Simulation summary

[ωB97M-V//ωB97X-D3(BJ)] gaseous MoMeF3, name: trifluoro(methyl)molybdenum (remark: the singlet is spin-contaminated, so the true gap is probably about twice this): electronic energy of the singlet relative to the triplet = 0.39 eV
[RPBE-D3(0) on r2SCAN+rVV10 geometries] lone H atom on a substrate-free pristine SiO2 bilayer with a hexagonal lattice, at its deepest site: net spin moment = 1 μB
[DD-PBE0 on HSE06 geometries] B4 ZnO, Pt at the Zn position, charge +1, spin 1/2, about Cs symmetry, nucleus: Pt with 5 O at 2.03 to 2.21 Å, part of the defect and with the most spin (remark: transition-metal guests' couplings missed their lab check; much of the isotropic part may be the PAW potential's error; the orbital term is left out, and may be large): isotropic ¹⁹⁵Pt hyperfine coupling a = 1144 MHz
[HSE06 on r2SCAN geometries] InGaZnO4 (amorphous, quench rate = 270 K/ps), O atom (bonded to 1 In, 1 Ga and 1 Zn; 3.32 Å from the defect) at an O vacancy holding one H (charge +1; as H on metal; the missing O was bonded to 2 In, 1 Ga and 1 Zn; nearest metals Ga at 1.8 Å, Zn at 2.2 Å, In at 2.6 Å, In at 2.8 Å and Ga at 3.3 Å) (remark: such values missed their lab check; a learned potential made the glass): quadrupole coupling C_Q of ¹⁷O = 4.83 MHz
[r2SCAN-D4//PBE0-D3(BJ)] gas-phase reaction Ti(NMe2)3(OEt) → Ti(NMe2)3(OH) + C2H4 (remark: not checked against measurements): reaction enthalpy at 298 K = 72.6 kJ/mol
[PBE0-D3(BJ)//ωB97X-D3(BJ)] reactant complex of the gas-phase reaction Ru(dmbd)(CO)2 + Si(NH2)4 → RuH(NHSi(NH2)3)(dmbd)(CO)2, singlet; second reactant: a molecular model of an amino group; surface modeled: silicon nitride; dmbd: 2,3-dimethylbutadiene (remark: not checked against measurements): enthalpy at 298 K relative to the separated reactants = -111.5 kJ/mol
[r2SCAN+rVV10] wz-GaN with a cation-site La concentration of 33.3%, (0001) thin film under 0% biaxial strain, one quasirandom Ga32La16N48 supercell: mean Bader charge of Ga = 1.59 e, mean Bader charge of La = 1.82 e, mean Bader charge of N = -1.67 e
[DD-RSH-CAM] rutile (TiO2), S at the O position (remark: this charge state isn't settled): distance from the S atom to its nearest neighbour, O (charge +6) = 1.50 Å, displacement of the S atom from the lattice site (charge +6) = 1.66 Å, distance from the S atom to its nearest neighbour, Ti (charge 0) = 2.27 Å, displacement of the S atom from the lattice site (charge 0) = 0.27 Å
[PBE0-D3(BJ)//ωB97X-D3(BJ)] the gas-phase dissociative electron attachment e⁻ + GeCl3(OSiMe3) → GeCl2(OSiMe3) + Cl⁻ (remark: not checked against measurements): thermochemical threshold energy at 0 K = 0.32 eV
[PBEsol ΔSCF on r2SCAN+rVV10 geometries] (101) face of alpha-cristobalite SiO2 carrying 4.9 hydroxyls per square nanometre as single silanols, C atom (in C7H13HfN2; bonded to H, 2 C and Hf; one of 5 alike) of the adsorbed product of the step O-Hf(C5H5)(NMe2)2* + NH3 → O-Hf(C5H5)(NH2)(NMe2)* + HNMe2 (earlier: HfCp(NMe2)3 binds at O-H and loses NMe2 as HNMe2), adsorbate coverage of 0.61 per nm² (remark: its lab check passed, but had no case like this; the product may have lower forms): core-level C 1s binding energy (from the vacuum level of the adsorbate-free surface, calibrated to one measured line) = 290.57 eV
[HSE06 hybrid DFT] N_O defect in a-In-Ga-O (In/Ga = 1/5), at the position of a host O atom formerly bound to Ga (1.85 Å), Ga (1.90 Å) and Ga (1.91 Å) (remark: a learned potential made the glass; not checked against measurements, and a related check on crystals missed; a single hole may be bound too weakly; one site in one model): effective correlation energy U = -0.54 eV
[r2SCAN+rVV10] bare Ru(0001), reaction benzotriazole → C6H4N3* + H* (by N-H scission), 1.01 nm² cell (remark: not checked against measurements): reaction energy (from the separated reactants to the adsorbed products, with the surface annealed) = -3.74 eV
[binary-encounter-Bethe (BEB) theory on Hartree-Fock orbitals with an ωB97M-V threshold] gaseous Si(NMe2), name: (dimethylamido)silicon (remark: not checked against measurements): total electron-impact ionization cross section at 50 eV = 11.3 Å², total electron-impact ionization cross section at 70 eV = 11.6 Å², total electron-impact ionization cross section at 100 eV = 11.0 Å², total electron-impact ionization cross section at 200 eV = 8.42 Å², total electron-impact ionization cross section at 500 eV = 4.82 Å², total electron-impact ionization cross section at 1000 eV = 2.89 Å²
[HSE06 hybrid DFT] alpha-quartz GeO2 [P3121], O monovacancy, charge +1, spin 1/2, about C1 symmetry, nucleus: Ge with 4 O at 1.74 to 1.75 Å, 3.18 Å from the atom with the most spin (remark: this charge is never the stable one; the isotropic part lacks core polarization): isotropic ⁷³Ge hyperfine coupling a = -24.6 MHz, axial ⁷³Ge hyperfine coupling b (A∥ = a + 2b) = -1.13 MHz
[PBE0-D3(BJ)//ωB97X-D3(BJ)] pre-reactive complex for Si(CH3)3(OCH3) + cyclo-(OSiH2OSiH2) → Si(CH3)3(OSiH2OSiH2OCH3) (gas phase), singlet; second reactant: a molecular model of a siloxane ring of two Si; surface modeled: silica (remark: not checked against measurements): enthalpy at 298 K relative to the separated reactants = -29.3 kJ/mol
[HSE06 + Boltzmann transport with a constant relaxation time] Nb3Se4 [P63/m], r2SCAN structure (remark: the same calculation in r2SCAN missed its lab check on Hall coefficients for a constant mean free path; the mean Hall coefficient's sign depends on the scattering that is assumed; so anisotropic that a polycrystal's value can lie far from the mean; numerically unsure, as it hardly conducts in one direction): ordinary weak-field Hall coefficient at 295 K (negative if electron-like) (field along a) = -15.6 ×10⁻¹⁰ m³/C, ordinary weak-field Hall coefficient at 295 K (negative if electron-like) (field along c) = 66.0 ×10⁻¹⁰ m³/C, ordinary weak-field Hall coefficient at 295 K (negative if electron-like) (averaged over directions) = 11.6 ×10⁻¹⁰ m³/C